DFT-PBEsol predicts that the (10-10) surface of MnAl5 in P-62m (4.0 Å film) has a largest spin moment on one atom of 2.258 μB. HISS predicts that GdCu<sub>2</sub>O<sub>4</sub> in I4<sub>1</sub>/a, no. 88 has a largest spin moment on one atom of 6.957 μB. DFT (LDA) predicts that a neutral missing Pb atom (v<sub>Pb</sub>) (site 1 of 3) in ordered PbS<sub>0.25</sub>Se<sub>0.75</sub> in Pmm2, no. 25 (supercell of 32 atoms) has a largest spin moment on one atom of 0.000 μB. rVV10 gives K2MnH6 in Fm-3m a largest spin moment on one atom of 3.014 μB. PBEsol+SOC predicts that Sr<sub>2</sub>PrSbO<sub>6</sub> in P2<sub>1</sub>/c, no. 14 (remark: doubtful) has a largest spin moment on one atom of 1.773 μB and a largest orbital moment on one atom, in size of 1.324 μB. DFT-HSE06 predicts that a (111) film of K<sub>2</sub>VBr<sub>6</sub> (thickness ≈ 12 Å, indices referred to the ordered cell) has a largest spin moment on one atom of 1.062 μB. DFT-HSE06 predicts that Co<sub>2</sub>GaGe(110) surface in Fm-3m, no. 225 (film 4.0 angstroms in thickness) (remark: doubtful: the cells may be in different spin or electronic states, so their differences needn't come from the stated change) has a largest spin moment on one atom of 1.804 μB. DFT-HSE06 gives Hf2TaTiO8 in C222 a largest spin moment on one atom of 0.883 μB. DFT-r2SCAN predicts that Ba2RuInO6 in Fm-3m (remark: not the ground state) has a largest spin moment on one atom of 1.759 μB. DFT-r2SCAN gives BaRuCoO<sub>5</sub>(110) surface in C2/c, no. 15 (film 10.4 angstroms in thickness) (remark: doubtful) a largest spin moment on one atom of 2.677 μB. optB88-vdW predicts that K2MnCl4Br2 in I4/mmm has a largest spin moment on one atom of 2.867 μB. DFT-r2SCAN predicts that Sc<sub>6</sub>ReO<sub>12</sub> in R-3, no. 148 has a largest spin moment on one atom of 0.536 μB. N12 predicts that the (101) surface of CaCoF4 in I41/a (9.4 Å film) has a largest spin moment on one atom of 2.637 μB. DFT-r2SCAN predicts that Sr<sub>4</sub>RuMnO<sub>8</sub> in Cmmm, no. 65 (remark: not the ground state) has a largest spin moment on one atom of 2.894 μB. DFT-r2SCAN predicts that the (100) surface of Tl2MnSiSe4 in I-42m (7.9 Å film) (remark: not the ground state) has a largest spin moment on one atom of 4.449 μB. r2SCAN+rVV10 predicts that Cs<sub>2</sub>CuMnCl<sub>6</sub> in I4/mmm, no. 139 has a largest spin moment on one atom of 4.240 μB. M05-2X gives Cr<sub>2</sub>Ag<sub>2</sub>SbS<sub>6</sub> in C2/m, no. 12 a largest spin moment on one atom of 3.133 μB. rev-vdW-DF2 predicts that a sheet of manganese(II) bromide in P6<sub>3</sub>mc, no. 186 (1 layer thick) has a largest spin moment on one atom of 4.406 μB, a magnetocrystalline anisotropy (positive for an easy axis) of 0.015 meV/atom, a magnetocrystalline anisotropy per area of the film (positive for an easy axis) of 0.058 mJ/m² and an orbital moment of the most magnetic element of 0.011 μB. DFT (LDA) predicts that chromium pentafluoride in Pbcm, no. 57 has a largest spin moment on one atom of 1.006 μB. DFT-r2SCAN predicts that the neutral In self-interstitial (In<sub>i</sub>) in In<sub>3</sub>Al<sub>2</sub>NP<sub>4</sub> in Cm, no. 8 (supercell of 30 atoms) (remark: doubtful: the result may have an error that comes from the set-up or the analysis) has a largest spin moment on one atom of 0.062 μB. DFT-r2SCAN gives Mg<sub>2</sub>Y<sub>3</sub>CrS<sub>8</sub> in R-3m, no. 166 a largest spin moment on one atom of 2.970 μB. DFT-r2SCAN gives the (001) surface of Mn2CuAs2O8 in P-1 (18.5 Å film) a largest spin moment on one atom of 4.310 μB. DFT-r2SCAN predicts that C substituting for N (next to 1 Zr) in Ba2ZrTiN4 in P4mm (1 in 16) has a largest spin moment on one atom of 0.337 μB. DFT-HSE06 gives a (001) film of RaCrS<sub>2</sub> (thickness ≈ 9 Å, indices referred to the ordered cell) a largest spin moment on one atom of 3.406 μB.